Simulation summary

With r²SCAN+D3(BJ), we obtain for the (010) surface of Y2ScGaN4 in C2/m (8.1 Å film) an ionisation energy of 3.55 eV.